DFT results

Compound; Symmetry; Functional; Result
PtPdSb; P4/nmm, no. 129; DFT (r2SCAN); "Pd 4d PDOS at EF (states/eV/Pd atom) 0.41; Pt 5d PDOS at EF (states/eV/Pt atom) 0.65; Sb 5s PDOS at EF (states/eV/Sb atom) 0.099; Sb 5p PDOS at EF (states/eV/Sb atom) 0.68"
AgPd₃La₂As₄; P4̄m2, no. 115; DFT (r2SCAN); "La 5d PDOS at EF (states/eV/La atom) 0.28; La 4f PDOS at EF (states/eV/La atom) 0.11; Pd 4d PDOS at EF (states/eV/Pd atom) 0.28; Ag 4d PDOS at EF (states/eV/Ag atom) 0.073; As 4s PDOS at EF (states/eV/As atom) 0.032; As 4p PDOS at EF (states/eV/As atom) 0.33"
AlZnY; Ima2, no. 46; DFT (r2SCAN); "Y 4d PDOS at EF (states/eV/Y atom) 0.84; Zn 3d PDOS at EF (states/eV/Zn atom) 0.012; Al 3p PDOS at EF (states/eV/Al atom) 0.27"
Bi₃La₈As₃; C2, no. 5; r²SCAN+rVV10; "La 5d PDOS at EF (states/eV/La atom) 1.13; La 4f PDOS at EF (states/eV/La atom) 0.11; Bi 6s PDOS at EF (states/eV/Bi atom) 0.008; Bi 6p PDOS at EF (states/eV/Bi atom) 0.12; As 4s PDOS at EF (states/eV/As atom) 0.006; As 4p PDOS at EF (states/eV/As atom) 0.10"